Computed values

| Crystal | Case | Theory | Remark | Electrostatic potential difference across the stack at a hole concentration of 3×10¹³ cm⁻² [mV] | Electrostatic potential difference across the stack at a hole concentration of 1×10¹³ cm⁻² [mV] | Electrostatic potential difference across the stack at a hole concentration of 0.3×10¹³ cm⁻² [mV] | Electrostatic potential jump in the absence of free carriers [mV] | Electrostatic potential jump at a sheet electron density of 0.3×10¹³ cm⁻² [mV] | Electrostatic potential jump at a sheet electron density of 1×10¹³ cm⁻² [mV] |
|---|---|---|---|---|---|---|---|---|---|
| two-quintuple-layer α-In2Se3 slab with stacking sequence AcBbA-BcCaB and both tetrahedral sides adjoining the van der Waals gap | stacking written from the bottom layer up, anion sites capitalized, field-effect doping with two symmetric gates, 300 K electronic temperature, no relaxation upon doping, top vacuum referenced to bottom vacuum, both extrapolated to the midpoint between the two surface atomic planes | DFT-LDA | the same calculation in r2SCAN+rVV10 missed its lab check | -0.6 | -3.2 | -7.6 | -13.9 | -15.2 | -17.8 |
| parallel-stacked 4-layer WS2 with an AbA BcB AbA BcB sequence | stacking written from the bottom layer up, anion sites capitalized, field-effect doping with two symmetric gates, 300 K electronic temperature, no relaxation upon doping, top vacuum referenced to bottom vacuum, both extrapolated to the midpoint between the two surface atomic planes | rev-vdW-DF2 with spin-orbit coupling | the same calculation in r2SCAN+rVV10 missed its lab check | -55.3 | -65.1 | -63.0 | -60.5 | -61.1 | -55.2 |